{"compound": "tetragonal ScPd7As2", "space_group": "I4/mmm", "method": "r2SCAN meta-GGA", "average Bader volume of Sc [Å3]": 10.0, "average Bader volume of Pd [Å3]": 17.6, "average Bader volume of As [Å3]": 14.8}
{"compound": "tetragonal Cs3WCl7", "space_group": "P4/mbm", "method": "r2SCAN+U+rVV10 shifted to the HSE06 gap", "ordinary refractive index at 589 nm": 1.89, "nc(589 nm)": 1.93}
{"compound": "orthorhombic Cu2TiS4", "space_group": "Imma", "method": "r2SCAN meta-GGA", "ε2 at 3 eV excluding the intraband (Drude) term": 5.8, "ε2 at 5 eV excluding the intraband (Drude) term": 4.8}
{"compound": "K2MnSnI6", "space_group": "R-3", "method": "r2SCAN+U+rVV10", "electron DOS mass mde [m_e]": 0.95, "300 K effective density of conduction-band states NC [cm⁻³]": 2.3e+19, "energy separation to the next conduction band of the same spin [eV]": 0.40, "effective hole mass [m_e]": 2.1, "valence band DOS mass [m_e]": 2.5, "effective valence band density of states (300 K) [cm⁻³]": 9.6e+19}